{"compound": "InAl3P4", "space_group": "P-43m", "system": "Ca on In's site, an ordered alloy", "method": "hybrid DFT (HSE06)", "closest calcium–phosphorus distance, charge state +1 [Å]": 2.69, "magnitude of the Ca displacement from its lattice site for defect charge +1 [Å]": 0.26, "closest calcium–phosphorus distance, charge state 0 [Å]": 2.69, "magnitude of the Ca displacement from its lattice site for defect charge 0 [Å]": 0.25, "closest calcium–phosphorus distance, charge state -1 [Å]": 2.66, "magnitude of the Ca displacement from its lattice site for defect charge -1 [Å]": 0.02}